First-principles data

| Crystal | Symmetry | Case | Theory | Remark | Result |
|---|---|---|---|---|---|
| tetragonal FePt4 | I4/m, tetragonal | (110) slab, slab thickness = 8.7 Å | DFT-r2SCAN | - | ⟨dNN⟩ 2.626 Å; vertical distance between the film's topmost and bottommost nuclei 7.409 Å; minimum interatomic distance 2.587 Å |
| orthorhombic YSc2InN4 | Pmmm, orthorhombic | neutral interstitial N, 32-atom host supercell, chemical potentials taken from the elemental phases | DFT-PBEsol | - | E_form 2.2 eV |
| orthorhombic MnSbS2Cl | Pnma, orthorhombic | (010) slab, slab thickness = 7.5 Å | r2SCAN+rVV10 | not the ground state | ionization potential 5.6 eV |
| SrSiV2O8 | P-3 | (11-20) surface, 7.9 Å film | DFT-r2SCAN | - | surface formation energy 2.6 J m-2 |
| beta-As2Te3 | R-3m, rhombohedral | Y replacing Te (3-fold site), 1 out of 21 | r2SCAN+rVV10 | - | substitutional energy -2.1 eV |
| trigonal Cs2CoSe2F | P-3m1, trigonal | - | GW (G₀W₀@PBEsol) | - | computed electronic band gap 1.2 eV |
| tetragonal WRu2Ga | P4/mmm, tetragonal | - | DFT-r2SCAN | - | unit-cell parameter a 2.985 Å; c lattice constant 6.311 Å; density 13.46 g/cm³; ⟨dNN⟩ 2.615 Å; minimum interatomic distance 2.594 Å |
| tetragonal NbVIr2 | P4/mmm, tetragonal | - | RPA@r2SCAN | - | E_mix (ref. NbIr and VIr, both P4/mmm) 10.91 meV atom⁻¹ |
| orthorhombic Hf2TiMoN2 | Amm2, orthorhombic | - | DFT-PBEsol | without LO-TO splitting | highest Γ-point phonon frequency 624 cm⁻¹ |
| CdHfF6 | Fm-3m | (001) surface, 12.6 Å film | HISS+SOC | - | ionization potential 12.0 eV |
| BaSrGeS4 | P21/m | - | DFT-HSE06 | - | computed electronic band gap 3.6 eV |
| Rh2ZnIn5 | P42/m | neutral In-on-Zn antisite, 32-atom cell | DFT-r2SCAN | - | density of states within about 0.4 eV of the Fermi energy 0.312 states/eV per atom |
| monoclinic ordered GaSe0.75S0.25 | C2/m, monoclinic | 2D slab, 2 layers thick | rVV10 | - | electron affinity χ 4.6 eV |
| hexagonal Cs2AgAuTe2 | P-6m2, hexagonal | - | PET-MAD-S 1.6 (machine-learned potential) | without LO-TO splitting | highest Γ-point phonon frequency 136 cm⁻¹ |
| orthorhombic HfPTe | Immm, orthorhombic | - | DFT-r2SCAN | - | computed electronic band gap 0.0 eV |
| MoP2 | Cmc21 | - | r2SCAN+D3(BJ)-ATM | - | density of states within about 0.4 eV of the Fermi energy 0.161 states/eV per atom |
| orthorhombic Ni5Ge | Cmmm, orthorhombic | (010) slab, slab thickness = 5.2 Å | HISS | - | net spin moment 0.6 Bohr magnetons per atom |
| trigonal Ba2SrTiAl2O9 | P-3m1, trigonal | - | DFT-r2SCAN | - | density 5.638 g/cm³; ⟨dNN⟩ 2.104 Å; unit-cell parameter a 5.531 Å; c lattice constant 6.761 Å; mean Sr–neighbor distance (12 nearest neighbors) 2.747 Å; mean Ba–neighbor distance (12 nearest neighbors) 2.772 Å |
| hexagonal YRh3Sn2 | P6mm, hexagonal | - | DFT-HSE06 | - | density of states within about 0.4 eV of the Fermi energy 0.240 states/eV per atom |
| monoclinic PtPd5 | C2/m, monoclinic | - | DFT-PBEsol | - | bulk modulus B 219 GPa |
| NaTaBr6 | C2/m | - | HSE06+D3 | - | computed smallest direct gap 3.007 eV |
| NaLi2AsO4 | Pmn21 | Pt substituting for Li, 12.5% Pt | DFT-HSE06 | - | computed largest energy gap near the Fermi level 2.408 eV; computed gap between the highest occupied and lowest unoccupied levels 2.408 eV; total spin moment per cell 1 Bohr magnetons; largest local spin magnetic moment μ_spin 0.702 Bohr magnetons |
| orthorhombic InGa2As3 | Pmm2, orthorhombic | neutral Ga-site vacancy (site 2 of 3), 24-atom host supercell, chemical potentials taken from the elemental phases | AM05 | doubtful: it includes the strain energy of another functional's geometry | E_form 2.9 eV |
| BiGaO3 | P21/c | (001) surface, 11.3 Å film | HISS+SOC | - | computed smallest direct gap 4.464 eV |
| monoclinic Li6TaNbO8 | Pm, monoclinic | - | TASK | doubtful | mh* (harmonic average over directions) 4.193 m_0 |
| ScRu4Sn3 | I4/mmm | (100) surface, 6.7 Å film | DFT-HSE06 | doubtful: it includes the strain energy of another functional's geometry | surface formation energy 1.8 J m-2 |
| tetragonal Ag3Cu7 | P4/mmm, tetragonal | (110) slab, slab thickness = 4.0 Å | r2SCAN+rVV10 | - | surface formation energy 1.6 J m-2 |
| orthorhombic ordered GaP0.2Sb0.8 | Imm2, orthorhombic | (010) slab, slab thickness = 10.6 Å | DFT-HSE06 | - | surface formation energy 0.6 J m-2 |
| monoclinic PdTe2O5 | C2/c, monoclinic | - | DFT-HSE06 | - | computed largest energy gap near the Fermi level 2.743 eV; computed gap between the highest occupied and lowest unoccupied levels 2.743 eV |
| monoclinic Ag5Cu2 | C2/m, monoclinic | (100) slab, slab thickness = 4.7 Å | DFT-r2SCAN | - | ⟨dNN⟩ 2.608 Å; vertical distance between the film's topmost and bottommost nuclei 3.887 Å; minimum interatomic distance 2.451 Å |
| tetragonal YScN2 | I4_1/amd, tetragonal | (110) slab, slab thickness = 16.6 Å | DFT-r2SCAN | - | ionization potential 3.2 eV |
| tetragonal LaAgGa2Al | I-4m2, tetragonal | (100) slab, slab thickness = 4.3 Å | DFT-r2SCAN | - | workfunction 3.8 eV |